{"formula": "ordered Si₀.₅Ge₀.₅", "sg": "R3̄m", "case": "+3% biaxial strain parallel to (101̄0)", "xc": "PBE", "lowest optical phonon at the zone centre (negative if imaginary) [cm⁻¹]": 88.89}
{"formula": "Ge3Hf3N8", "sg": "P-6", "xc": "r2SCAN", "mean electron effective mass [m_e]": 0.33}
{"formula": "S4 Se3 Zn7", "sg": "R3m", "case": "+0.8% biaxial strain parallel to (0001)", "xc": "PBEsol", "mean electron effective mass [m_e]": 0.13}
{"formula": "ordered W₀.₅Mo₀.₅Se₂", "sg": "C2/m", "case": "uniaxially strained by -1.5% along [010]", "xc": "GFN1-xTB (tight binding)", "volume [Å³/atom]": 19.1}
{"formula": "Ba2 Mn1 O6 V1", "sg": "Pmm2", "xc": "PBEsol", "net magnetic moment [μB/atom]": 0.35}
{"formula": "CdZn3O4", "sg": "Amm2", "xc": "PBE", "lattice constant a [Å]": 3.346, "lattice constant b [Å]": 6.748, "lattice constant c [Å]": 9.554, "density [g/cm³]": 5.735, "mean distance to the nearest neighbour [Å]": 2.026, "shortest distance from Zn to its first shell of neighbours [Å]": 1.974}
{"formula": "Ge3SiO8", "sg": "C2", "xc": "PBE", "volume [Å³/atom]": 15.6}
{"formula": "ordered Mg₁.₅Zn₀.₅SiO₄", "sg": "R3̄m", "xc": "MACE-MPA-0 (machine-learned potential)", "lowest optical phonon at the zone centre (negative if imaginary) [cm⁻¹]": 119.0}
{"formula": "Bi1 Cr2 O6 Y1", "sg": "R3", "xc": "PET-OMat-S (machine-learned potential)", "bulk modulus [GPa]": 148}
{"formula": "Ga1 Te1", "case": "two-dimensional crystal", "xc": "MS2", "formation energy [eV/atom]": -0.34}
{"formula": "Ge2 Rb1 Ru2", "sg": "Fddd", "case": "-2% biaxial strain parallel to (100)", "xc": "PBE", "remark": "doubtful", "density of states within about 0.2 eV of the Fermi level [states/eV per atom]": 0.459}
{"formula": "Mg1 O7 Sn2 Sr2", "sg": "P4̄2₁m", "xc": "PBEsol", "formation energy [eV/atom]": -2.23}